Simulation summary

ωB97M-V//ωB97X-D3(BJ) gives the gas-phase dissociation ZrCl4(NMe3) → ZrCl4 + NMe3 (remark: not checked against measurements) a bond dissociation energy at 0 K of 1.06 eV.
hybrid DFT (HSE06) predicts that Cu on Ga's site in beta-Ga2O3 (C2/m) (charge +1, spin 3/2, on the Ga site with 6 O at a mean 2.00 Å, about Cs symmetry, nucleus: O with 3 Ga at 1.86 to 2.08 Å and 1 Cu at 2.03 Å, 2.03 Å from the atom with the most spin, mean of 2 alike) has a net p spin on the atom (in its PAW sphere) of 0.111 electrons.
LAK on r2SCAN geometries gives an O atom (bonded to 1 In, 1 Ga and 1 Zn; 3.76 Å from the defect) at interstitial H (charge -1; as a hydroxyl; nearest metals In at 2.5 Å, In at 2.6 Å, In at 2.8 Å, Zn at 2.8 Å and Ga at 3.0 Å) in amorphous In-Ga-Zn oxide (In:Ga:Zn = 1:1:2) (remark: such values missed their lab check; a learned potential made the glass; metals trap two of the electrons, and in HSE06 such forms are almost never as stable as charge +1; includes a lasting rearrangement of the glass) a quadrupole coupling C_Q of ¹⁷O of 4.14 MHz.
PBE0-D3(BJ) predicts that the gas-phase reaction cyclo[C(CH2CH3)CH2CH2CH2CH2CH] → cyclo[C(CH2CH3)CH2CH2CH2CHCH] + H (remark: not checked against measurements) has a reaction enthalpy at 298 K of 329.0 kJ/mol and a reaction entropy at 298 K and 1 bar of 122 J/(mol K).
HSE06//r2SCAN+rVV10 predicts that an amorphous HfO2 surface with an initial OH density of 6.7 nm⁻², after uptake of 3.3 HF nm⁻² (1.20 nm² cell) (remark: a rebuilt layer, which a real surface needn't reach; one patch of a glass that a learned potential made) has a highest occupied level of the slab's upper half (relative to vacuum) of -7.60 eV and a lowest unoccupied level of the slab's upper half (relative to vacuum) of -1.49 eV.
r2SCAN+rVV10 predicts that a full inhibitor layer of acetylacetone (enol) (bound by Hacac → C5H7O2* + ½ H2) on clean W(110) surface (1.48 nm² cell, 2.7 molecules per nm²) (remark: this method missed its lab check on layers' densities and losses; this form may be reached only by further steps) has a mean reaction energy per molecule of -3.26 eV and a reaction energy of putting back the most weakly held molecule of -2.91 eV.
transition-state theory on ωB97M-V//r2SCAN+rVV10 with a CCSD(T) cluster correction predicts that the etch step (*Si)2(*SiH)SiH + HCl(g) → (*Si)2(*SiH)SiCl + H2(g) (HCl replacing H) on Si(100)(2×1)-H, one H atop each dimer atom (1.18 nm² cell) (remark: r2SCAN+rVV10 missed its lab check on barriers) has a log10 of the rate of crossing the barrier in s⁻¹ (from the gas at 1 Torr, per free site, 25 °C) of -18.6, a log10 of the rate of crossing the barrier in s⁻¹ (from the gas at 1 Torr, per free site, 250 °C) of -9.1, a log10 of the rate of crossing the barrier in s⁻¹ (from the gas at 1 Torr, per free site, 600 °C) of -4.0, a log10 of the rate constant of crossing the barrier in s⁻¹ (from the adsorbed state, 25 °C) of -12.2 and a log10 of the rate constant of crossing the barrier in s⁻¹ (from the adsorbed state, 250 °C) of -1.7.
rev-vdW-DF2 predicts that the band of the Si-O stretch of OH bonded to Si (mixed with the motion of the slab's own bonds; the lower in wavenumber of 2 such; one mode per cell) at the reacting site after the step O-H* + Hf(MeCp)2Me(OMe) → O-Hf(MeCp)2(OMe)* + CH4 on alpha-cristobalite SiO2 (101) surface carrying 4.9 × 10¹⁴ single silanols/cm² (1.6 nm² cell) (remark: such values missed their lab check in r2SCAN+rVV10; the product may have lower forms) has a harmonic wavenumber of 909 cm-1.
DFT (r2SCAN) predicts that Mg on the Al site at the (112)[1-10] symmetric tilt grain boundary in θ-CuAl2 (substituting on the most open Al site, one solute atom per 0.83 nm²) (remark: not checked against measurements) has a segregation energy from a substitutional site in bulk CuAl2 (negative if bound) of -0.26 eV.
hybrid DFT (HSE06) gives the oxygen-oxygen pair (O(i)–O(N)) in β-silicon nitride (charge 0, spin 1/2, on the N site with 3 Si at a mean 1.73 Å, about Cs symmetry, nucleus: O with 1 Si at 1.64 Å, part of the defect and with the most spin) an isotropic ¹⁷O hyperfine coupling a of -48.1 MHz, an axial ¹⁷O hyperfine coupling b (A∥ = a + 2b) of -106 MHz, a quadrupole coupling eQVzz/h of ¹⁷O of -10.8 MHz, a field-gradient asymmetry η of 0.55, a net spin on the atom (in its Voronoi cell) of 0.652 electrons and a net s spin on the atom (in its PAW sphere) of 0.010 electrons.
PBEsol on HSE06 geometries gives Fe on Ti's site in anatase TiO2 (I41/amd) (charge 0, spin 2, about D2d symmetry, nucleus: Ti with 6 O at 1.88 to 2.01 Å, 3.04 Å from the atom with the most spin, mean of 4 alike) a net spin on the atom (in its Voronoi cell) of 0.013 electrons.
LAK with a full core hole on r2SCAN geometries predicts that an O atom (neighbours In at 2.12 Å (which has 6 O), In at 2.13 Å (6 O), In at 2.15 Å (6 O), In at 2.57 Å (5 O)) in amorphous In-Zn-O with In:Zn = 1:1 (defect-free, quenched sample 2, 1 eV broadening, energy scale calibrated to ZnO's measured peak) (remark: not checked against measurements; a learned potential made the glass) has a peak cross-section of the O K-edge absorption (1st of 2 peaks) of 0.92 Mb and a peak cross-section of the O K-edge absorption (2nd of 2 peaks) of 0.93 Mb.
vdW-DF2 predicts that tBuNH2 adsorbed on bare CoSi2(111), ending in a Si-Co-Si trilayer (coverage 0.91 per nm², intact) has a shortest bond from adsorbate N to surface Si of 2.12 Å.
DFT (r2SCAN) predicts that an O atom (bonded to 1 In, 1 Ga and 1 Zn; 3.17 Å from the defect) at interstitial H (charge +1; as a hydroxyl; nearest metals Zn at 2.5 Å, Zn at 2.7 Å, Zn at 2.8 Å, In at 2.9 Å and Ga at 3.6 Å) in amorphous oxide with a metal composition of In:Ga:Zn = 4:2:3 (remark: such values missed their lab check; a learned potential made the glass) has a quadrupole coupling C_Q of ¹⁷O of 4.30 MHz and a field-gradient asymmetry η of 0.51.
DFT-PBEsol gives the Σ7 (321)[-111] symmetric tilt grain boundary in fcc Al (pulled along its normal at 0 K with the lateral lattice held, 52-site bicrystal 4.9 Å across at its narrowest with boundaries 14 Å apart, 450 eV cutoff, strain counted from the clean bicrystal's length, tension positive) a normal stress (at 18% strain) of 9.4 GPa and a normal stress (at 18.75% strain) of 9.6 GPa.
r2SCAN-D4//ωB97X-D3(BJ) predicts that gaseous Mo(OH)2 (name: dihydroxomolybdenum) has an electronic energy of the triplet relative to the quintet of 0.71 eV.
HSE06 (partly with r2SCAN force constants) + T-matrix and Boltzmann transport predicts that a phosphorus-on-boron substitution in boron nitride (F-43m) (charge +1, 1 unpaired electron, no free-carrier scattering) (remark: the same calculation in r2SCAN missed its lab check on dopants that give free carriers; the defect's scattering is probably a little low; leaves out scattering by the defect's spin or reorientation) has a threshold defect concentration (lowering the lattice thermal conductivity at 300 K by 10%) of 7.5e+18 cm⁻³ and a threshold defect concentration (lowering the lattice thermal conductivity at 300 K by 50%) of 1.4e+20 cm⁻³.
rev-vdW-DF2 gives CH3N(CH)CH2CN(CH3)CH3/Co(0001) (remark: this method missed its lab check) a formation energy (against CH4(g), NH3(g) and H2(g)) of 5.78 eV.
r2SCAN with semicore states gives a Ga atom (bonded to 4 O at 1.83 to 1.90 Å) in non-crystalline InGaZnO4 (defect-free, quenched sample 2) (remark: such values missed their lab check; a learned potential made the glass) a quadrupole coupling C_Q of ⁷¹Ga of -18.5 MHz.
hybrid DFT (HSE06) predicts that V_O near an interface of HfO2/SiO2/Si(001) (2.1 Å into the amorphous SiO2 from interface 3, the second interface of SiO2 with HfO2, total charge 0, reaction: Si-Si + H2 → Si-H + H-Si) (remark: one path at one site in one model; may include a change elsewhere in the stack; not checked against measurements) has an energy of the initial state relative to the neutral site alone and H2 in the gas of -0.43 eV, an energy of the transition state relative to the neutral site alone and H2 in the gas of 1.48 eV and an energy of the final state relative to the neutral site alone and H2 in the gas of -2.01 eV.
RPBE predicts that a regular In-O bond near the interface of amorphous HfO2 on amorphous In2O3 (0.5 Å into the amorphous In2O3 from interface 1, total charge 0, reaction: among the atoms of In-O + H2, a step that breaks In-O, In-O, In-O, In-O, In-O, In-O and H-H and forms In-O, In-O, In-O, In-H, In-H, In-O, In-O, In-O and O-H) (remark: one path at one site in one model; a more direct path may be much lower; not checked against measurements) has an energy of the transition state relative to the neutral site alone and H2 in the gas of 2.44 eV.
r2SCAN+rVV10 gives zinc blende AlN with Mg on 16.7% of the cation sites and V on 8.33% of the cation sites (stress-free, one quasi-random Al36Mg8V4N48 cell) an effective coordination number of Al of 3.9, a mean bond length of Al of 1.890 Å, an effective coordination number of V of 3.9, a mean bond length of V of 1.818 Å, an effective coordination number of Mg of 3.8 and a mean bond length of Mg of 2.037 Å.
r2SCAN+rVV10 with HSE06 band edges predicts that a potassium-on-tungsten substitution in 2H-tungsten diselenide has a zero phonon line (hole capture at charge -2) of 0.89 eV, a relaxation energy (hole capture at charge -2) of 0.04 eV and an emission width at 300 K (hole capture at charge -2) of 0.11 eV.
DFT (r2SCAN) predicts that wurtzite GaN with 25% Sc on the cation sublattice ((0001) film at +1% biaxial strain, one quasi-random Ga36Sc12N48 cell) (remark: not checked against measurements) has a longitudinal sound speed along c at open circuit of 7.20 km/s.
dielectric-dependent range-separated hybrid r2SCAN predicts that Na_In point defect in suspended monolayer InSe (remark: the same atoms are lower as another defect; one charge is never the lowest in HSE06 (negative U); such values missed their lab check) has a transition level above valence band (+2/+1) of 0.60 eV, a transition level below conduction band (+2/+1) of 2.58 eV and a transition level relative to the vacuum level (+2/+1) of -6.35 eV.
DFT-PBEsol gives an antimony-on-aluminum substitution in scandium trialuminide (Pm-3m) (remark: not checked against measurements) a formation energy relative to that of Sb's most stable site (extreme Al-rich limit, where a native defect costs no energy) of 0.00 eV, a formation energy relative to that of Sb's most stable site (extreme Sc-rich limit, where a native defect costs no energy) of 0.00 eV and a formation energy relative to that of Sb's most stable site (chemical potentials midway between their two extremes) of 0.00 eV.
r2SCAN+rVV10 predicts that a C atom (bonded to O and Mo; one of 3 alike) of intact adsorbed Mo(CO)6 on clean Ir(111) surface (coverage 0.98 per nm²) (remark: at best metastable, as a reacted form is lower) has a bond length C-O of 1.14 Å, a bond length C-Mo of 2.00 Å and a height above the adsorbate-free surface's top heavy atom of 3.8 Å.
LAK on r2SCAN geometries gives an O atom (bonded to 3 Ga; 2.68 Å from the defect) at interstitial H (charge -1; as H on metal; nearest metals Ga at 1.6 Å, Ga at 1.7 Å, Ga at 2.9 Å, Ga at 3.1 Å and Ga at 3.2 Å) in amorphous In-Ga-Zn oxide (In:Ga:Zn = 1:4:1) (remark: such values missed their lab check; a learned potential made the glass; usually not the lowest form at this charge) a quadrupole coupling C_Q of ¹⁷O of 4.54 MHz.
optB88-vdW//rev-vdW-DF2 predicts that the dissociation of adsorbed SiH3N(CH3)2 into adsorbed SiH2N(CH3)2 and H on the Ni/Si-terminated NiSi(111) surface (remark: not checked against measurements) has a reaction energy (each species adsorbed separately) of -1.07 eV.
PBE0-D3(BJ)//ωB97X-D3(BJ) predicts that the gas-phase ligand exchange BCl3 + Si2H6 → BHCl2 + SiH3SiH2Cl (remark: not checked against measurements) has a reaction enthalpy at 298 K of -9.8 kJ/mol.
harmonic transition-state theory on r2SCAN+rVV10//rev-vdW-DF2 predicts that conversion of the ring species cyclo[CCCH2CH2CHCHCH2CH]* to cyclo[CCCH2CH2CCHCH2CH]* with release of H* onto Ru(0001) (remark: the same calculation in rev-vdW-DF2 missed its lab check on barriers) has a log10 of the forward rate constant in s⁻¹ (200 °C) of 10.8, a log10 of the forward rate constant in s⁻¹ (300 °C) of 11.3, a log10 of the forward rate constant in s⁻¹ (400 °C) of 11.6 and a log10 of the backward rate constant in s⁻¹ (300 °C, per site at unit coverages) of 8.7.
HSE06 + Boltzmann transport with a constant mean free path predicts that Nb3PbS6 (P63/mcm) (r2SCAN structure) (remark: not checked against measurements) has a transverse orbital magnetoresistance Δρ/ρ (averaged over three axes, with field times mean free path at 100 T nm) of 0.98 %, a transverse orbital magnetoresistance Δρ/ρ (averaged over three axes, with field times mean free path at 1000 T nm) of 31 %, a longitudinal orbital magnetoresistance Δρ/ρ (averaged over three axes, with field times mean free path at 100 T nm) of 0.14 % and a longitudinal orbital magnetoresistance Δρ/ρ (averaged over three axes, with field times mean free path at 1000 T nm) of 0.68 %.